DFT results

Compound, System, Functional, Remark, "Direct NMP hole capture cross section, 300 K, charge state 0 [cm²]", "Direct NMP hole capture cross section, 150 K, charge state 0 [cm²]", "Direct NMP hole capture cross section, 450 K, charge state 0 [cm²]", "Hole capture coefficient C_p at 300 K by direct multiphonon capture, initial charge state 0 [cm³/s]", E_a of the hole-capture cross-section σ_p(T) around 300 K (initial charge state q = 0) [eV]
m-hafnium oxide, "H_i-La_Hf complex, total magnetic moment 1 μB for q = +1 and 0 μB for q = 0, metastable configuration at q = 0", HSE06 + one-dimensional multiphonon theory, "the host also self-traps holes; from an extrapolated curve; such values missed their lab check badly, and real capture can be far faster", 4.6e-16, 3e-16, 5.9e-16, 3.1e-09, 0.02